Simulation summary

Formula; Symmetry; System; Theory; Remark; Result; measured
In2CO; No. 160; neutral carbon vacancy defect, 28-atom cell, from the pure elements; GGA-PBE; -; defect formation energy -1.7 eV; -
rhombohedral BaTiO3; R3m; Fe substituting for Ti, 1 in 7; RPBE; -; "net spin moment of the cell 4 μB; largest spin moment on one atom 3.144 μB"; -
Hf3Se5S; -; ultrathin sheet; GGA-PBEsol; -; electron affinity 5.0 eV; -
CdO; F-43m; (110) surface, 10.8 Å film; GGA-PBEsol; -; surface energy 0.8 J/m²; CdO (Fm-3m): mean surface energy = 0.5 J/m² (rough surface enthalpy from heat of dissolution of powder, heat of solution calorimetry)
CaMoS2Cl; I-4m2; (100) surface, 5.7 Å film; GGA-PBE; -; density of states within about 0.2 eV of the Fermi level 0.444 states/eV per atom; -
CGe4Si7; No. 8; neutral native germanium interstitial, 36-atom cell; r²SCAN; -; largest shift of a host atom 2.063 Å; -
Hg2SSe; No. 115; -; HSEsol; -; "theoretical widest gap near the Fermi level 0.269 eV; theoretical gap between filled and empty levels 0.269 eV"; -
PbAg; No. 221; neutral carbon interstitial defect, 32-atom cell; LDA; -; density of states within about 0.4 eV of the Fermi level 0.405 states/eV per atom; -
WTiHf2Si8; No. 21; -; PET-MAD-S 1.6 (machine-learned potential); -; volume 15 Å³ per atom; -
W3V(010) surface; No. 65; 8.9 Å film; GGA-PBEsol; -; density of states within about 0.2 eV of the Fermi level 0.783 states/eV per atom; -
VWHfC3(11-20) surface; No. 156; 7.8 Å film; GGA-PBE; -; "mean distance to the nearest neighbour 2.050 Å; distance between the film's outermost nuclei 6.382 Å; shortest distance between two atoms 1.872 Å"; -
ZrHfSnBaO6; No. 42; -; r²SCAN; doubtful: it includes the strain energy of another functional's geometry; energy of mixing from BaSnZr2O6 and BaSnHf2O6 in the Pmm2 structure 0.413 meV/atom; -
ZnAgPt2; No. 123; -; GGA-PBEsol; -; density of states within about 0.4 eV of the Fermi level 0.373 states/eV per atom; -
NbTa2C2; No. 166; hafnium atom occupying a tantalum lattice site, 1 in 14; GGA-PBE; -; substitution energy -0.4 eV; -
K4PtNiH4; P4/mmm; (110) surface, 8.5 Å film; HSEsol; -; ionization potential 3.0 eV; -
monoclinic AlNbO4; C2/m; (100) surface, 11.7 Å film; GGA-PBE; -; theoretical smallest direct gap 3.359 eV; -